According to r2SCAN+rVV10, a 2D sheet of monoclinic NbWS3Se (No. 6) (1 layer) has a density of electronic states g(E) within roughly 0.2 eV on either side of the Fermi level of 0.405 states/eV per atom.
At the PBEsol+DMFT level, the (100) surface plane of tetragonal Rb2PdH4 (No. 139) (12.0 Å film) shows a maximum dynamically screened moment of a d shell in the paramagnetic state of 0.000 μB and a largest equal-time local magnetic moment of any d shell of 0.660 μB.
At the PBEsol level, Ti3VMo4Pd4 (I4mm) shows an incompressibility of 207 GPa.
At the MACE-MPA-0+D3(BJ) (machine-learned potential) level, tetragonal NaZn2GaO4 (No. 121) shows an isotropic shear modulus μ (Hill approximation) of 31.12 GPa, a Young's modulus (Voigt–Reuss–Hill average) of 85.02 GPa, an elastic constant C11 of 140.4 GPa, an elastic constant C12 of 92.21 GPa, an elastic constant C13 of 96.48 GPa and an elastic constant C33 of 110.0 GPa.
At the LDA level, cubic YNi4In (No. 216) shows a density of electronic states g(E) within roughly 0.4 eV on either side of the Fermi level of 0.797 states/eV per atom.
According to HSE06, tetragonal HfTiAs (No. 139) has a V/N of 17.2 Å^3/atom.
According to r2SCAN, the (010) surface of Mn2Al3Si2 (Cm) (4.5 Å film) (remark: doubtful: the cell isn't fully relaxed) has a density of electronic states g(E) within roughly 0.2 eV on either side of the Fermi level of 0.472 states/eV per atom, a spin polarisation near the Fermi level of -33.25 % and a max. atomic spin moment ms of 3.628 μB.
According to AM05, Br substituting for Te in Hf5Te4 (I4/m) (1 in 12) has a density of electronic states g(E) within roughly 0.4 eV on either side of the Fermi level of 0.554 states/eV per atom.
According to PET-OMat-S (machine-learned potential), the (110) surface plane of tetragonal PdNiCu4 (No. 123) (9.4 Å film) has a specific surface energy of 1.65 J/m2.
At the PBEsol level, a P-for-Se substitution (PSe) (site 2 of 2) in monoclinic Cu2Al2Se3Te (No. 5) (1 in 12) shows a substitution energy of 1.04 eV.
According to PBEsol, monoclinic SrNiSnSi (No. 6) has a density of electronic states g(E) within roughly 0.4 eV on either side of the Fermi level of 0.476 states/eV per atom and an energy relative to the composition-weighted average of SrNiSi2 and SrNiSn2 in their Cmcm forms of 54.40 meV per atom.
At the HSE06 level, neutral antisite Sc on the Fe sublattice (ScFe) in hexagonal Sc2Mn3Fe (No. 194) (36-atom cell, from the pure elements) (remark: doubtful: it includes the strain energy of another functional's geometry) shows a defect formation energy of -5.45 eV.
According to WC, tetragonal Sr3Sc2O5Te (No. 123) has a calculated width of the largest electronic gap close to EF of 2.241 eV and a calculated energy separation between the highest filled and lowest empty states of 2.241 eV.
According to PET-OMat-S+D3(BJ) (machine-learned potential), neutral antisite Sc on the In sublattice (ScIn) (site 2 of 2) in monoclinic Sc5In2AlN8 (No. 10) (32-atom cell, from the pure elements) has a defect formation energy of -4.57 eV.
According to HSE06, neutral antisite Fe on the Mo sublattice (FeMo) in trigonal CsFeMo2O8 (No. 147) (36-atom cell) (remark: not the ground state) has a calculated width of the largest electronic gap close to EF of 3.011 eV, a calculated energy separation between the highest filled and lowest empty states of 3.011 eV, a total spin magnetic moment of the cell of 17 μB and a max. atomic spin moment ms of 4.180 μB.
At the r2SCAN level, the (11-20) surface plane of trigonal MgBeZnTe3 (No. 156) (10.6 Å film) shows a specific surface energy of 0.29 J/m2.